Calculated properties

Within r²SCAN+rVV10, AgFe2SbTe4 (space group Ama2) (remark: not the ground state) is found to have a total magnetic moment per atom of 0.98 Bohr magnetons per atom.
Within HSE06, ZnPd2In (space group P4/mmm) is found to have a density of states N(E) averaged over approximately E_F ± 0.2 eV of 0.287 states/eV per atom, a ⟨v_F⟩ of 10.10 10⁵ m/s and a ΔE (vs. Fm-3m phase) of 16.10 meV/atom.
zinc diphosphide (space group R3m) was studied in rSCAN (remark: doubtful: it includes the strain energy of another functional's geometry), where its formation energy per atom equals 0.20 eV per atom. Experimentally, ZnP2 (phase not stated) has a formation enthalpy of -101.7 kJ/mol (298 K).
Within SOGGA, SmSc2O4Cl (space group P4/mmm) is found to have a formation energy per atom of -3.06 eV per atom.